Simulation summary

LaBS3 [P2_1/m]
functional: r2SCAN
harmonic mean of the directional hole effective masses: 0.570 mₑ

Ti2LaKO6 [C2/m], neutral oxygen vacancy defect (2-fold site), 30-atom cell, chemical potentials of the pure elements
functional: r2SCAN+rVV10
defect formation energy: 6.12 eV